Computed values

We ran HSE06 on RhSn2 (Fm-3m, #225) (+2% biaxial strain in the (001) plane, other dimensions held) (remark: without LO-TO splitting) and found that its maximum zone-center phonon frequency (no LO-TO splitting) is 149 cm-1. We ran r²SCAN+D3(BJ) on Hf2PtS6 (P-3m1, #164) (remark: without LO-TO splitting) and found that its maximum zone-center phonon frequency (no LO-TO splitting) is 341 cm-1. When SrCu2In2 (I4/mmm, #139) is calculated with PET-OMat-S (machine-learned potential) (remark: without LO-TO splitting), the maximum zone-center phonon frequency (no LO-TO splitting) is 175 cm-1. When GaSbOS2 (P4/nmm, #129) is calculated with HSE06+D3(BJ) (remark: without LO-TO splitting), the maximum zone-center phonon frequency (no LO-TO splitting) is 598 cm-1. When Ti8CN (Fm-3m, #225) is calculated with SevenNet-l3i5 (machine-learned potential) (remark: without LO-TO splitting), the maximum zone-center phonon frequency (no LO-TO splitting) is 513 cm-1. We ran r2SCAN on Mo2N (P-31m, #162) (remark: without LO-TO splitting) and found that its maximum zone-center phonon frequency (no LO-TO splitting) is 609 cm-1. When LaZn5P (P4/mmm, #123) is calculated with HSE06 (remark: without LO-TO splitting), the maximum zone-center phonon frequency (no LO-TO splitting) is 200 cm-1. When RbCsCd2As2 (P-3m1, #164) (on the lattice of RbCsZn2As2) is calculated with r2SCAN (remark: without LO-TO splitting), the maximum zone-center phonon frequency (no LO-TO splitting) is 274 cm-1.